r2SCAN+rVV10 predicts that the etch step (*Ge)SiBr3 → *GeBr + SiBr2(g) (SiBr2 leaving) on H-terminated Ge(111) (one H per surface Ge atom) (1.25 nm² supercell) has a shift in the out-of-plane dipole per cell relative to the pre-step surface (positive toward vacuum, after reaction and loss of any volatile product) of -0.03 e Å. r2SCAN+rVV10 gives the etch step (*Si)(*SiH)2SiH + Cl2(g) → (*Si)(*SiH)SiHCl + *SiHCl (Cl2 breaking the Si-Si chain bond) on H-terminated Si(110) (one H per surface Si atom) (1.25 nm² supercell) a shift in the out-of-plane dipole per cell relative to the pre-step surface (positive toward vacuum, after reaction and loss of any volatile product) of -0.17 e Å.